Crystal & System & Theory & Remark & Onset of the O K-edge absorption (where the cross-section reaches 0.25 Mb) [eV] & Centroid of the O K-edge absorption (over 528 to 548 eV) [eV] & Peak energy of the O K-edge absorption (1st of 4 peaks) [eV] & Peak energy of the O K-edge absorption (2nd of 4 peaks) [eV] & Peak energy of the O K-edge absorption (3rd of 4 peaks) [eV] & Peak energy of the O K-edge absorption (4th of 4 peaks) [eV] \\
\hline
InGaZnO$_4$ quenched into the amorphous state at 270 K ps⁻¹ & O atom (neighbours Ga at 1.88 Å (which has 4 O), Zn at 1.98 Å (4 O), In at 2.11 Å (5 O)), quenched structure 7, no defects, broadening of 1 eV, energy axis shifted so the ZnO peak matches experiment & r2SCAN with a full core hole & such values missed their lab check; a learned potential made the glass & 531.71 & 538.45 & 533.0 & 536.4 & 538.4 & 545.1 \\